Computed values

formula	system	method	remark	result
thermal ALD of WSi$_2$ on Si-terminated tetragonal WSi$_2$(112) using WCl$_5$ and then Si$_2$H$_6$	doses: 10 Pa for 2 s then 100 Pa for 10 s, with 5 s purges	a mean-field microkinetic model on optB88-vdW//rev-vdW-DF2 (worse than guessing on published processes)	this model missed its lab check; some by-products' volatility is assumed; saturation is unsure, as dense layers rebuild the surface; no growth of WSi2; that may be false, as this functional puts deposition too far uphill	net Si growth per cycle at 100 °C 0.00 atoms/nm²; net W growth per cycle at 100 °C 0.00 atoms/nm²
thermal ALD of TiSi2 on Si-terminated C54-TiSi2(111) from TiF4, then SiH2I2	doses: 10 Pa for 2 s then 100 Pa for 10 s, with 5 s purges	a mean-field microkinetic model on RPBE//rev-vdW-DF2 (worse than guessing on published processes)	this model missed its lab check; some by-products' volatility is assumed; saturation is unsure, as dense layers rebuild the surface; no growth of TiSi2; that may be false, as this functional puts deposition too far uphill; not yet steady	net Si growth per cycle at 300 °C 0.0058 atoms/nm²; net Ti growth per cycle at 300 °C 0.00 atoms/nm²; net Si growth per cycle at 400 °C 0.011 atoms/nm²; net Ti growth per cycle at 400 °C 0.00 atoms/nm²